| formula | symmetry | system | functional | result |
|---|---|---|---|---|
| hexagonal V₄SiC₂P | P-6m2, #187 | - | DFT (r2SCAN) | Drude plasma frequency 4.15 eV; Fermi-surface rms average of v_F 3.59 ×10⁵ m/s; ρ_0λ product 11.3 ×10⁻¹⁶ Ω m²; lowest free-carrier plasma energy 3.84 eV; maximum plasma energy ħω_p 4.71 eV; ρ × λ (best axis) 9.65 ×10⁻¹⁶ Ω m² |
| YPd5Ag2 | I4/mmm | - | DFT (r2SCAN) | K_0 136 GPa |
| monoclinic Ni₂IrSn₄ | C2/m, #12 | Sn-119 Moessbauer spectrometry | DFT (r2SCAN) | mean isomer shift δ with respect to CaSnO₃ or SnO₂ 1.88 mm/s |
| rhombohedral KZn₄AsP₂ | R-3m, #166 | - | DFT (r2SCAN) | in-plane (ab) hole effective mass 0.37 mₑ; hole effective mass along c 4.6 mₑ |